Q: What does LAK on r2SCAN geometries give for an In atom (with a share of the trapped electrons; neighbours O at 2.15, 2.21, 2.27 and 2.28 Å; nearest metal In at 2.80 Å; 1.74 Å from the defect) at an O vacancy (charge 0; the missing O was bonded to 3 In; nearest metals In at 1.7 Å, In at 2.0 Å, In at 2.6 Å, Zn at 3.3 Å and In at 3.6 Å) in a-In–Ga–Zn–O with cation ratio In:Ga:Zn = 3:1:1 (remark: such values missed their lab check, which had only other elements; a learned potential made the glass)?
A: The indium-115 quadrupolar coupling C_Q is -195 MHz and the EFG tensor asymmetry is 0.42.

Q: What does r2SCAN meta-GGA give for an In atom (bonded to 5 O at 2.06 to 2.45 Å) in amorphous phase of InGaZnO4 (3 K/ps quench) (melt-quench model no. 4, without defects) (remark: such values missed their lab check, which had only other elements; a learned potential made the glass)?
A: The indium-115 quadrupolar coupling C_Q is 295 MHz and the EFG tensor asymmetry is 0.23.

Q: What does LAK on r2SCAN geometries give for an In atom (bonded to 5 O and 1 H; to 5 O without the defect; 1.95 Å from the defect) at interstitial H (charge -1; as H on metal; nearest metals Zn at 1.7 Å, In at 2.0 Å, Ga at 2.5 Å, Zn at 3.0 Å and In at 3.1 Å) in a-In–Ga–Zn–O with cation ratio In:Ga:Zn = 4:2:3 (remark: such values missed their lab check, which had only other elements; a learned potential made the glass; usually not the lowest form at this charge; includes a lasting rearrangement of the glass)?
A: The indium-115 quadrupolar coupling C_Q is 277 MHz.

Q: What does HSE06 on r2SCAN geometries give for an In atom (bonded to 5 O; to 6 O without the defect; 2.57 Å from the defect) at an O vacancy (charge +2; the missing O was bonded to 3 In and 1 Zn; nearest metals Zn at 2.1 Å, In at 2.4 Å, In at 2.6 Å, In at 2.7 Å and Zn at 2.8 Å) in amorphous In-Zn oxide (In:Zn = 1:1) (remark: such values missed their lab check, which had only other elements; a learned potential made the glass; the sign means little, as η is near 1)?
A: The indium-115 quadrupolar coupling C_Q is -163 MHz.

Q: What does r2SCAN meta-GGA give for an In atom (bonded to 5 O and 1 H; to 5 O without the defect; 2.28 Å from the defect) at an O vacancy holding two H (charge 0; as two H on metals; the missing O was bonded to 3 In and 1 Zn; nearest metals In at 2.0 Å, In at 2.2 Å, In at 2.3 Å, Zn at 3.1 Å and Ga at 3.6 Å) in a-In–Ga–Zn–O with cation ratio In:Ga:Zn = 2:1:1 (remark: such values missed their lab check, which had only other elements; a learned potential made the glass)?
A: The indium-115 quadrupolar coupling C_Q is 217 MHz and the EFG tensor asymmetry is 0.53.

Task: estimate the LAK on r2SCAN geometries result for an In atom (bonded to 5 O at 2.10 to 2.18 Å) in amorphous In2O3 (defect-free, quenched sample 4) (remark: such values missed their lab check, which had only other elements; a learned potential made the glass; the sign means little, as η is near 1).
Answer: indium-115 quadrupolar coupling C_Q 169 MHz

Q: What does LAK on r2SCAN geometries give for an In atom (bonded to 6 O; 3.50 Å from the defect) at interstitial H (charge -1; as H on metal; nearest metals Zn at 1.6 Å, In at 1.9 Å, In at 2.9 Å, Zn at 3.1 Å and In at 3.5 Å) in amorphous In-Zn oxide (In:Zn = 5:1) (remark: such values missed their lab check, which had only other elements; a learned potential made the glass; usually not the lowest form at this charge)?
A: The indium-115 quadrupolar coupling C_Q is 254 MHz.

Task: estimate the r2SCAN meta-GGA result for an In atom (bonded to 6 O at 2.08 to 2.53 Å) in a-In–Ga–Zn–O with cation ratio In:Ga:Zn = 3:1:2 (melt-quench model no. 3, without defects) (remark: such values missed their lab check, which had only other elements; a learned potential made the glass).
Answer: indium-115 quadrupolar coupling C_Q 209 MHz and EFG tensor asymmetry 0.41

Task: estimate the r2SCAN with semicore states result for an In atom (bonded to 6 O at 2.03 to 2.36 Å) in a-InGaO (In:Ga = 3:1) (melt-quench model no. 3, without defects) (remark: such values missed their lab check, which had only other elements; a learned potential made the glass).
Answer: indium-115 quadrupolar coupling C_Q -386 MHz

Q: What does HSE06 on r2SCAN geometries give for an In atom (bonded to 5 O at 2.03 to 2.19 Å) in amorphous In-Ga-Zn oxide (In:Ga:Zn = 10:1:1) (defect-free, quenched sample 2) (remark: such values missed their lab check, which had only other elements; a learned potential made the glass)?
A: The indium-115 quadrupolar coupling C_Q is 391 MHz.

Q: What does HSE06 on r2SCAN geometries give for an In atom (bonded to 5 O; 2.64 Å from the defect) at interstitial H (charge -1; as a hydroxyl; nearest metals Ga at 2.3 Å, Zn at 2.3 Å, In at 2.6 Å, Ga at 2.8 Å and Ga at 3.0 Å) in a-In–Ga–Zn–O with cation ratio In:Ga:Zn = 1:2:1 (remark: such values missed their lab check, which had only other elements; a learned potential made the glass; it may ionize in a larger cell; metals trap two of the electrons, and in HSE06 such forms are almost never as stable as charge +1)?
A: The indium-115 quadrupolar coupling C_Q is 339 MHz.

Task: estimate the HSE06 on r2SCAN geometries result for an In atom (bonded to 6 O at 2.11 to 2.23 Å) in a-In–Ga–Zn–O with cation ratio In:Ga:Zn = 2:1:2 (melt-quench model no. 2, without defects) (remark: such values missed their lab check, which had only other elements; a learned potential made the glass).
Answer: indium-115 quadrupolar coupling C_Q 127 MHz

Task: estimate the r2SCAN meta-GGA result for an In atom (bonded to 5 O; to 6 O without the defect; 2.30 Å from the defect) at an O vacancy (charge +2; the missing O was bonded to 1 In and 4 Zn; nearest metals Zn at 2.0 Å, Zn at 2.0 Å, In at 2.3 Å, Zn at 2.8 Å and Zn at 2.9 Å) in a-InZnO (In:Zn = 1:3) (remark: such values missed their lab check, which had only other elements; a learned potential made the glass).
Answer: indium-115 quadrupolar coupling C_Q 150 MHz and EFG tensor asymmetry 0.62

Task: estimate the LAK on r2SCAN geometries result for an In atom (bonded to 6 O; 2.82 Å from the defect) at interstitial H (charge +1; as a hydroxyl; nearest metals Zn at 2.5 Å, Zn at 2.6 Å, In at 2.7 Å, In at 2.8 Å and Ga at 2.9 Å) in a-In–Ga–Zn–O with cation ratio In:Ga:Zn = 1:1:2 (remark: such values missed their lab check, which had only other elements; a learned potential made the glass; includes a lasting rearrangement of the glass).
Answer: indium-115 quadrupolar coupling C_Q 189 MHz

Q: What does r2SCAN with semicore states give for an In atom (bonded to 6 O at 2.07 to 2.32 Å) in a-In–Ga–Zn–O with cation ratio In:Ga:Zn = 5:1:3 (melt-quench model no. 1, without defects) (remark: such values missed their lab check, which had only other elements; a learned potential made the glass; the sign means little, as η is near 1)?
A: The indium-115 quadrupolar coupling C_Q is 240 MHz.

Q: What does LAK on r2SCAN geometries give for an In atom (neighbours O at 2.09, 2.14, 2.23, 2.28 and 2.29 Å; H at 2.02 Å; nearest metal Zn at 3.14 Å; 2.02 Å from the defect) at an O vacancy holding one H (charge +1; as H on metal; the missing O was bonded to 3 In and 1 Ga; nearest metals In at 2.2 Å, In at 2.2 Å, In at 2.3 Å, Ga at 2.4 Å and In at 3.1 Å) in a-In–Ga–Zn–O with cation ratio In:Ga:Zn = 4:1:1 (remark: such values missed their lab check, which had only other elements; a learned potential made the glass)?
A: The indium-115 quadrupolar coupling C_Q is 209 MHz and the EFG tensor asymmetry is 0.29.

Task: estimate the LAK on r2SCAN geometries result for an In atom (bonded to 6 O; 3.26 Å from the defect) at interstitial H (charge -1; as a hydroxyl; nearest metals Ga at 2.5 Å, In at 2.5 Å, Ga at 2.6 Å, Ga at 3.0 Å and Ga at 3.0 Å) in a-In–Ga–Zn–O with cation ratio In:Ga:Zn = 2:3:1 (remark: such values missed their lab check, which had only other elements; a learned potential made the glass; it may ionize in a larger cell; metals trap two of the electrons, and in HSE06 such forms are almost never as stable as charge +1).
Answer: indium-115 quadrupolar coupling C_Q 163 MHz

Q: What does HSE06 on r2SCAN geometries give for an In atom (bonded to 5 O at 2.09 to 2.23 Å) in a-InGaO (In:Ga = 1:1) (melt-quench model no. 3, without defects) (remark: such values missed their lab check, which had only other elements; a learned potential made the glass)?
A: The indium-115 quadrupolar coupling C_Q is 220 MHz.

Q: What does LAK on r2SCAN geometries give for an In atom (bonded to 5 O at 2.13 to 2.20 Å) in amorphous In-Zn oxide (In:Zn = 2:1) (defect-free, quenched sample 1) (remark: such values missed their lab check, which had only other elements; a learned potential made the glass)?
A: The indium-115 quadrupolar coupling C_Q is 258 MHz.

Q: What does r2SCAN meta-GGA give for an In atom (bonded to 7 O; to 6 O without the defect; 3.46 Å from the defect) at an O vacancy holding two H (charge 0; as two H on metals; the missing O was bonded to 4 In; nearest metals In at 2.1 Å, In at 2.2 Å, In at 2.6 Å, In at 2.6 Å and In at 3.5 Å) in a-InGaO (In:Ga = 2:1) (remark: such values missed their lab check, which had only other elements; a learned potential made the glass)?
A: The indium-115 quadrupolar coupling C_Q is -140 MHz and the EFG tensor asymmetry is 0.61.

Task: estimate the HSE06 on r2SCAN geometries result for an In atom (bonded to 5 O at 2.02 to 2.27 Å) (the lower in coupling of 2 such) in a-In–Ga–Zn–O with cation ratio In:Ga:Zn = 2:2:1 (melt-quench model no. 4, without defects) (remark: such values missed their lab check, which had only other elements; a learned potential made the glass).
Answer: indium-115 quadrupolar coupling C_Q 160 MHz

Q: What does r2SCAN meta-GGA give for an In atom (bonded to 5 O; to 6 O without the defect; 3.35 Å from the defect) at interstitial H (charge +1; as a hydroxyl; nearest metals Ga at 2.5 Å, Zn at 2.5 Å, In at 3.0 Å, Ga at 3.4 Å and In at 3.4 Å) in a-In–Ga–Zn–O with cation ratio In:Ga:Zn = 1:4:1 (remark: such values missed their lab check, which had only other elements; a learned potential made the glass)?
A: The indium-115 quadrupolar coupling C_Q is 341 MHz and the EFG tensor asymmetry is 0.62.